{"formula": "MnSe", "sg": "P63/mmc", "case": "(11-20) surface, 7.5 Å film", "xc": "DFT-PBEsol", "remark": "not the ground state", "surface energy [J/m2]": 0.69}
{"formula": "CrFe3Sb4", "sg": "P-3m1, trigonal", "case": "Sb-site Bi (Bi_{Sb}) (next to 3 Cr and 3 Fe), 1 in every 16 substituted", "xc": "DFT-r2SCAN", "remark": "doubtful: the run may have ended in a false, metastable or unconverged electronic or spin state", "substitution energy [eV]": 0.13}
{"formula": "Bi2InS4Cl", "sg": "C2/m", "case": "Pb substituting for Bi, 1 in 6", "xc": "r2SCAN+rVV10", "net spin moment of the cell [μB]": 0.926, "largest spin moment on one atom [μB]": 0.143}
{"formula": "Cr2TiO4", "sg": "C2/c", "case": "neutral Ti vacancy, 28-atom cell", "xc": "r2SCAN+rVV10", "net spin moment of the cell [μB]": 0.000, "largest spin moment on one atom [μB]": 3.052}
{"formula": "AgAuZr2", "sg": "P4mm, tetragonal", "xc": "vdW-DF3-opt1", "density of states within about 0.4 eV of the Fermi level [states/eV per atom]": 0.549}
{"formula": "ILaTl", "case": "two-dimensional structure", "xc": "PBEsol+D3", "electron affinity [eV]": 3.54}
{"formula": "Ba2OFAt", "sg": "C2/m", "case": "neutral Ba vacancy (3-fold site), 30-atom cell", "xc": "HLE17", "net spin moment of the cell [μB]": 2, "largest spin moment on one atom [μB]": 0.496}
{"formula": "AsPdZr", "sg": "P31m, trigonal", "case": "neutral As on the Pd site (As_{Pd}), supercell size: 27 atoms", "xc": "HSEsol", "density of states within about 0.4 eV of the Fermi level [states/eV per atom]": 0.377}
{"formula": "V2CSi", "sg": "P63/mmc", "case": "neutral Si-on-V antisite, 32-atom cell, from the pure elements", "xc": "TM", "remark": "doubtful: it includes the strain energy of another functional's geometry", "formation energy [eV]": 3.19}
{"formula": "RbMgSb", "sg": "P4/nmm", "xc": "DFT-r2SCAN", "lattice constant a [Å]": 4.892, "lattice constant c [Å]": 8.562}
{"formula": "Hf3S4SeTe", "sg": "Cm, monoclinic", "case": "two-dimensional structure, 1 layer thick", "xc": "r2SCAN+D3(BJ)", "electron affinity [eV]": 4.87}
{"formula": "triclinic IrTe2", "sg": "P-1, triclinic", "xc": "DFT-HSE06", "density of states within about 0.4 eV of the Fermi level [states/eV per atom]": 0.308}
{"formula": "C2Ga2TaV3", "sg": "P3m1, trigonal", "xc": "DFT-r2SCAN", "density of states within about 0.4 eV of the Fermi level [states/eV per atom]": 0.528}
{"formula": "Fe4Ni3Rh", "sg": "Pmma, orthorhombic", "case": "neutral Rh on the Ni site (Rh_{Ni}) (site 3 of 3), supercell size: 32 atoms", "xc": "BEEF-vdW", "largest spin moment on one atom [μB]": 2.816}
{"formula": "In3La5", "sg": "C2/c, monoclinic", "case": "neutral La on the In site (La_{In}) (next to 2 In and 8 La), supercell size: 32 atoms", "xc": "DFT-HSE06", "density of states within about 0.4 eV of the Fermi level [states/eV per atom]": 0.790}
{"formula": "NbGa", "sg": "I41/amd", "case": "(001) surface, 14.8 Å film", "xc": "DFT-r2SCAN", "surface energy [J/m2]": 2.31}
{"formula": "ordered Hf2Sn0.5Ge0.5", "sg": "P4/mcc, tetragonal", "case": "(101) facet, 4.2-Å-thick slab", "xc": "DFT-r2SCAN", "density of states within about 0.2 eV of the Fermi level [states/eV per atom]": 1.108}
{"formula": "Rb2PdCl3I", "sg": "Amm2", "case": "(110) surface, 10.3 Å film", "xc": "DFT-PBEsol", "surface energy [J/m2]": 0.17}
{"formula": "YRh2Zn2", "sg": "P4/mbm", "case": "(100) surface, 18.0 Å film", "xc": "PET-MAD-S 1.6 (machine-learned potential)", "surface energy [J/m2]": 1.82}
{"formula": "Ba2Li3N4Ta", "sg": "C2/c, monoclinic", "case": "(001) facet, 19.2-Å-thick slab", "xc": "DFT-HSE06", "mean distance to the nearest neighbour [Å]": 2.115, "distance between the film's outermost nuclei [Å]": 18.01, "shortest distance between two atoms [Å]": 1.853}
{"formula": "AmI2", "sg": "P21/c, monoclinic", "case": "(001) facet, 15.2-Å-thick slab", "xc": "PBEsol+U", "largest spin moment on one atom [μB]": 6.705}
{"formula": "Ni2PtTi2", "sg": "P4/mbm, tetragonal", "case": "(100) facet, 10.1-Å-thick slab", "xc": "PET-OMat-S (machine-learned potential)", "surface energy [J/m2]": 2.09}
{"formula": "BMo4Si", "sg": "P4/mcc, tetragonal", "case": "(101) facet, 5.5-Å-thick slab", "xc": "DFT-PBEsol", "theoretical band gap [eV]": 0.00}
{"formula": "AsScSr", "sg": "I4/mmm, tetragonal", "case": "(100) facet, 4.4-Å-thick slab", "xc": "DFT-r2SCAN", "work function [eV]": 2.91}
{"formula": "Cd2SSe3Zn2", "sg": "P3m1, trigonal", "case": "Se-site As (As_{Se}) (next to 4 Zn), 1 in every 12 substituted", "xc": "DD-r2SCANH", "remark": "doubtful: the k-mesh, or the interpolation on it, may be too coarse", "theoretical widest gap near the Fermi level [eV]": 1.755}
{"formula": "BeSe2Zn", "sg": "Pmn21, orthorhombic", "case": "(110) facet, 10.2-Å-thick slab", "xc": "HLE17", "ionization potential [eV]": 6.47}
{"formula": "NbSbSi", "sg": "P4/nmm, tetragonal", "case": "(101) facet, 13.3-Å-thick slab", "xc": "HISS", "density of states within about 0.2 eV of the Fermi level [states/eV per atom]": 0.398}
{"formula": "RhPdAs", "sg": "P-62m", "case": "(10-10) surface, 22.3 Å film", "xc": "mBEEF", "density of states within about 0.2 eV of the Fermi level [states/eV per atom]": 0.304}
{"formula": "S2V3", "case": "two-dimensional structure", "xc": "DFT-r2SCAN", "lattice constant a [Å]": 3.090, "height between the outermost atoms [Å]": 4.897}
{"formula": "LaYIn6", "sg": "P4/mmm", "case": "Tl substituting for In (next to 8 In, 2 La and 2 Y), 1 in 24", "xc": "DFT (LDA)", "remark": "doubtful: it includes the strain energy of another functional's geometry", "substitution energy [eV]": 0.20}
{"formula": "CaScHf2N4", "sg": "Imma", "case": "(110) surface, 4.6 Å film", "xc": "DFT-r2SCAN", "surface energy [J/m2]": 1.34}
{"formula": "BeZn2Te2Se", "sg": "Cm", "xc": "DFT-HSE06", "mean distance from Te to its 4 nearest neighbours [Å]": 2.573, "mean distance from Se to its 4 nearest neighbours [Å]": 2.447}